First-principles data

monoclinic arsenic(III) telluride; r2SCAN+rVV10; energy of cohesion: 2.73 eV atom⁻¹; vs lab value: cohesive energy 2.64 eV per atom (heats of formation)
monoclinic Nb1 Pt3 (P21/m, No. 11); r2SCAN+rVV10; energy of cohesion: 7.01 eV atom⁻¹
monoclinic B4C (tetraboron carbide) (Cm, No. 8), using the r²SCAN-relaxed structure; AFQMC; energy of cohesion: 6.43 eV atom⁻¹; vs lab value: B4C (R-3m): cohesive energy 3020 kJ/mol
apatite pentacalcium fluoride triphosphate; r2SCAN+rVV10; energy of cohesion: 6.01 eV atom⁻¹
dolomite calcium magnesium dicarbonate, using the r²SCAN-relaxed structure; diffusion Monte Carlo; energy of cohesion: 5.84 eV atom⁻¹
tetragonal Cl3 Cs1 In1 (I4/m, No. 87); DFT-r2SCAN; energy of cohesion: 3.11 eV atom⁻¹
orthorhombic LaTe3 (lanthanum tritelluride) (Cmcm, No. 63); r2SCAN+rVV10; energy of cohesion: 4.19 eV atom⁻¹
monoclinic Eu2O2(SO4) (europium oxysulfate) (C2/c, No. 15); DFT-r2SCAN; energy of cohesion: 5.27 eV atom⁻¹
geikielite (magnesium metatitanate); r2SCAN+rVV10; energy of cohesion: 6.35 eV atom⁻¹
orthorhombic C2 Ce1 Ni1 (Amm2, No. 38); DFT-r2SCAN; energy of cohesion: 6.30 eV atom⁻¹
AuCu3-type YPt3; DFT-r2SCAN; energy of cohesion: 6.33 eV atom⁻¹
gamma-cuprous iodide (F-43m, No. 216), structure relaxed with r2SCAN+rVV10; diffusion Monte Carlo; energy of cohesion: 2.63 eV atom⁻¹; vs lab value: cohesive energy 125 kcal/mol (thermochemical cycle)
hexagonal Lu5 Sn3 (P63/mcm, No. 193); DFT-r2SCAN; energy of cohesion: 4.64 eV atom⁻¹
filled skutterudite CeFe4P12 (Im-3, No. 204); DFT-r2SCAN; energy of cohesion: 4.32 eV atom⁻¹
tetragonal TlGaTe2 (thallium gallium ditelluride) (I4/mcm, No. 140); DFT-r2SCAN; energy of cohesion: 2.82 eV atom⁻¹
half-Heusler LiCdP (F-43m, No. 216); r2SCAN+rVV10; energy of cohesion: 2.72 eV atom⁻¹
zircon-type lutetium vanadate; DFT-r2SCAN; energy of cohesion: 6.61 eV atom⁻¹
Bi2ZnB2O7 (Pba2); DFT-r2SCAN; energy of cohesion: 5.09 eV atom⁻¹
orthorhombic Gd1 Pt1 (Pnma, No. 62); r2SCAN+rVV10; energy of cohesion: 6.46 eV atom⁻¹
GaV4S8 (F-43m); r2SCAN+rVV10; energy of cohesion: 4.80 eV atom⁻¹
tetragonal WSi2 (I4/mmm), on the r2SCAN structure; RPA; energy of cohesion: 6.07 eV atom⁻¹
wurtzite gallium(III) nitride; DFT-r2SCAN; energy of cohesion: 4.44 eV atom⁻¹; vs lab value: cohesive energy 206 kcal/mol
GdPd3 (Pm-3m); r2SCAN+rVV10; energy of cohesion: 5.26 eV atom⁻¹
triclinic Cs1 Cu1 S6 (P-1, No. 2); DFT-r2SCAN; energy of cohesion: 3.18 eV atom⁻¹
Lu (P63/mmc); DFT-r2SCAN; energy of cohesion: 4.31 eV atom⁻¹; vs lab value: cohesive energy 102.2 kcal/mol, or 4.432 eV per atom (hcp, heat of sublimation)
tolbachite (cupric chloride); DFT-r2SCAN; energy of cohesion: 2.90 eV atom⁻¹; vs lab value: cohesive energy 192.4 kcal/mol, or 2.781 eV per atom (298 K)
B20 chromium monosilicide, using the r²SCAN-relaxed structure; RPA; energy of cohesion: 4.24 eV atom⁻¹
tetragonal Mn1 Ni1 (P4/mmm, No. 123); DFT-r2SCAN; energy of cohesion: 4.22 eV atom⁻¹
FeGa3 (P42/mnm), on the r2SCAN structure; RPA; energy of cohesion: 3.34 eV atom⁻¹
orthorhombic GeS2 (Fdd2); DFT-r2SCAN; energy of cohesion: 3.66 eV atom⁻¹; vs lab value: GeS2 (phase not stated): cohesive energy 3.63 eV per atom (heats of formation)
orthorhombic Nb1 O4 Sb1 (Pna21, No. 33); r2SCAN+rVV10; energy of cohesion: 5.84 eV atom⁻¹
orthorhombic B6 Na3 O13 V1 (P212121, No. 19); DFT-r2SCAN; energy of cohesion: 6.11 eV atom⁻¹